Computed values

formula, space group, case, theory, remark, result
1T-PtS₂, -, "vanadium dopant on a Pt site, V doping level: 11.1%", r²SCAN+D3(BJ), -, unit cell dimension a 3.541 Å; lattice constant c 5.087 Å; mean dopant–neighbour distance over the 6 closest atoms 2.399 Å; ΔV/V (per-atom volumes) -0.647 %
BaSrTe2, P4/mmm, "neutral Sr-on-Ba antisite, 32-atom cell, from the pure elements", TM, doubtful: it includes the strain energy of another functional's geometry, E_form 0.1 eV
As1 Au5 Mg1, P4/mmm, "Zn dopant on an Au site (10-fold site), substituted fraction x = 1/20", r2SCAN, -, ΔE_sub -0.2 eV
As1 P1, R3̄m, "nanosheet, layer count 1", r²SCAN+D3(BJ), -, energy of cleavage 0.4 J/m2